B₃Hf₂(100) surface (space group Cmcm), 6.9 Å thick by DFT-PBEsol => work function 4.60 eV
ordered Hf₀.₈Ti₀.₂N(110) surface (space group I4/m), 10.0 Å thick by DFT-r2SCAN => work function 2.70 eV
Ga₃NiSn₂Y₃(101̄0) surface (space group P6̄2m), 12.4 Å thick by HSE03 => work function 3.44 eV
SbSiTi(100) surface (space group P4/nmm), 5.4 Å thick by r²SCAN+D3(BJ)-ATM => work function 4.38 eV
scandium monosulfide (ScS) (space group P6₃/mmc), (101̄0) face, 6.1 Å thick by HISS => work function 3.49 eV
YAu2Al2 (space group I4/mmm), (100) surface, 10.2 Å film by DFT (LDA) => work function 4.45 eV
Co₅Pd(101̄0) surface (space group P3̄m1), 6.6 Å thick by DFT-r2SCAN => work function 4.62 eV
Co₃NiRh₂(112̄0) surface (space group P3m1), 5.1 Å thick by vdW-DF-cx => work function 4.39 eV